DFT results

formula, symmetry, functional, remark, formation energy [eV/atom]
O6PbRuSc2, R3, r²SCAN+rVV10, -, -2.4
ordered Ba0.5Sr1.5GeSe4, Pm, LDA, doubtful: it includes the strain energy of another functional's geometry, -1.3
Zr2TiAg, P42/mmc, r2SCAN, -, 0.0
AsO4Sc, P2/c, vdW-DF, doubtful: it includes the strain energy of another functional's geometry, -2.1
Ga5InP6, R3, HSE06, -, -0.5
LuScO2BrCl, Pmm2, r2SCAN, doubtful: it includes the strain energy of another functional's geometry, -3.2
F4Gd3O4Y, Cm, HSE06, -, -4.0
Cd3SSeTe, C2221, LDA, doubtful: it includes the strain energy of another functional's geometry, -0.5
C3Nb2Ta4, P31m, PBEsol, -, -0.6
La2Pb3Pt, Imm2, r2SCAN, -, -0.6
BaSWO6, P3, PBEsol, -, -2.1
GaNd2Ni2, Immm, r2SCAN, -, -0.5
InNiSn, P4/nmm, SCAN, doubtful: it includes the strain energy of another functional's geometry, -0.1
RhTi4Zr, P4/mmm, PBEsol+SOC, doubtful: it includes the strain energy of another functional's geometry, -0.3
HfO8Sn3, Pmmm, LDA, doubtful: it includes the strain energy of another functional's geometry, -2.4
AsYZr, P4/nmm, r2SCAN, -, -1.2